DFT results

Crystal & Space group & Case & Theory & Remark & Result & measured \\
\hline
TiO2 & P6_222 & neutral oxygen monovacancy, 27-atom simulation cell, O-rich chemical potentials & LDA & - & E_f 6.5 eV & - \\
Ca2SnGe & Amm2 & - & r²SCAN & - & unit-cell edge length a 4.188 Å; b-axis length 4.715 Å; cell parameter along the c axis 11.18 Å; density 4.086 g/cm3; mean nearest-neighbour distance 2.956 Å; shortest interatomic distance 2.757 Å & - \\
(111) Co3Au surface & Pm-3m & film 8.4 angstroms in thickness & LDA & - & highest spin magnetic moment among all atomic sites 1.745 μB & - \\
KLaTi2O6 & P4/mmm & - & PBEsol & - & calculated largest E_g near the Fermi energy 1.820 eV; calculated energy separation between the highest filled and lowest empty states 1.820 eV & - \\
Ga2AlAs3 & Cc & - & GFN1-xTB (tight binding) & - & bulk modulus K 59 GPa & - \\
Ba2LaAg3O7 & Pmmm & nitrogen dopant on an oxygen site (site 1 of 4), x_N = 14.3% & WC & - & DOS within ~0.4 eV of E_F 0.443 states/eV per atom & - \\
(110) CuAu-type NaBi surface & - & film 9.6 angstroms in thickness & PBEsol & - & E_vac − E_F 3.1 eV & - \\
Sb2SSeI2 & Pmn21 & Si substituting for Sb (3-fold site), 1 in 8 & r²SCAN+D3(BJ) & - & net μ_spin per cell 1 μB; highest spin magnetic moment among all atomic sites 0.249 μB & - \\
(11-20) PdNiIn3 surface & P3m1 & film 4.4 angstroms in thickness & PBE & doubtful: it includes the strain energy of another functional's geometry & specific surface energy 0.9 J/m2 & - \\
HfWTi2O8 & Cmm2 & - & HSEsol & - & highest spin magnetic moment among all atomic sites 0.474 μB & - \\
rhombohedral Bi2Se3 & R-3m & free-standing 2D crystal, 2-layer-thick film & r²SCAN+D3(BJ) & - & ionization potential 5.8 eV & - \\
A15 Nb3Ir & - & neutral niobium monovacancy, 32-atom simulation cell, Ir-rich chemical potentials & PBEsol & - & E_f 2.7 eV & - \\
Zr2HfTiO8 & Immm & - & PBEsol & - & heat of formation -3.4 eV atom⁻¹ & - \\
BaAgAs & P6_3/mmc & silicon dopant on an arsenic site, 1 out of 8 & r²SCAN & doubtful & net μ_spin per cell 0.462 μB; highest spin magnetic moment among all atomic sites 0.041 μB & - \\
(001) TiGeSi surface & P2/c & film 9.1 angstroms in thickness & PBE & - & DOS within ~0.2 eV of E_F 0.587 states/eV per atom & - \\
NbSi2C3 & P3m1 & Y substituting for Nb, 25% Y & PBEsol & - & unit-cell edge length a 3.179 Å; cell parameter along the c axis 8.144 Å; average distance from the dopant site to its 4 nearest neighbors 2.254 Å; change in average atomic volume 2.776 % & - \\
PdIn2 & I4/mmm & (010) surface, 5.5 Å film & MACE-MPA-0 (machine-learned potential) & - & specific surface energy 0.6 J/m2 & - \\
ZrTi5N6 & C2/m & neutral titanium monovacancy (site 2 of 3), 36-atom cell, chemical potentials of the pure elements & r²SCAN & doubtful: it includes the strain energy of another functional's geometry & E_f 3.4 eV & - \\
(11-20) WN2 surface & P-6m2 & film 7.2 angstroms in thickness & PBE & - & E_vac − E_F 3.5 eV & - \\
Ni3Al4 & R-3m & - & PBEsol & - & DOS within ~0.4 eV of E_F 0.588 states/eV per atom & - \\
LiH & I4/mmm & zinc dopant on a lithium site, doped at 1 in 27, biaxially strained by -1% in the (001) plane & PBEsol & - & unit-cell edge length a 2.781 Å; cell parameter along the c axis 4.026 Å; average distance from the dopant site to its 6 nearest neighbors 1.866 Å; change in average atomic volume 1.113 % & - \\
PdTa2N3Br3 & Cm & tellurium dopant on a bromine site (site 3 of 3), 1 out of 9 & SevenNet-0+D3(BJ) (machine-learned potential) & - & ΔE_sub 1.2 eV & - \\
InTe & P-6m2 & - & r²SCAN+D3(BJ) & - & electron effective mass m* 0.10 m_0 & InTe (tetragonal, I4/mcm): electron mass = 0.09 m_e \\
(100) PtNi2 surface & Immm & film 5.3 angstroms in thickness & vdW-DF-C09 & - & E_vac − E_F 4.6 eV & - \\
(010) α-V2O5 surface & - & film 17.5 angstroms in thickness & LDA & doubtful: it includes the strain energy of another functional's geometry & specific surface energy 0.9 J/m2 & - \\
(11-20) CrNiTe2 surface & P-3m1 & film 8.0 angstroms in thickness & PBEsol & - & DOS within ~0.2 eV of E_F 0.767 states/eV per atom; spin polarisation of the electronic states near the Fermi level 26.66 %; highest spin magnetic moment among all atomic sites 3.185 μB & - \\
ordered Ge1.5Si1.5C & P3m1 & neutral germanium monovacancy (next to 1 C), 32-atom cell, chemical potentials of the pure elements & r²SCAN & doubtful: it includes the strain energy of another functional's geometry & E_f -0.7 eV & - \\
LaSi2NbO8 & I-4m2 & - & PBEsol & - & calculated minimum direct energy gap 2.348 eV & - \\
GeSiO4 & P21 & (001) surface, 14.1 Å film & PBEsol & - & ionization potential 8.1 eV & - \\
(0001) Au2InGa2 surface & P6_3/mmc & film 6.6 angstroms in thickness & r²SCAN & - & DOS within ~0.2 eV of E_F 0.381 states/eV per atom & - \\
TaMoTeSe3 & - & free-standing 2D crystal & PBEsol & doubtful & DOS within ~0.4 eV of E_F 0.539 states/eV per atom & - \\
chalcopyrite LiInTe2 & - & - & PBEsol & doubtful: it includes the strain energy of another functional's geometry & heat of formation -0.5 eV atom⁻¹ & - \\